{"compound": "Pt10In2CS", "space_group": "Pmmm", "method": "PBE", "E_f [eV/atom]": 0.02}